## amorphous InGaZnO₄ quenched at 3 K/ps, O atom (bonded to 2 In and 1 Ga; 3.83 Å from the defect) at interstitial H (charge -1; as a hydroxyl; nearest metals Ga at 2.4 Å, In at 2.7 Å, Ga at 2.7 Å, In at 2.9 Å and Ga at 3.2 Å)
r2SCAN meta-GGA results
remark: such values missed their lab check; a learned potential made the glass; it may ionize in a larger cell; metals trap two of the electrons, and in HSE06 such forms are almost never as stable as charge +1
C_Q (e²qQ/h) of ¹⁷O: 4.83 MHz
EFG tensor asymmetry: 0.28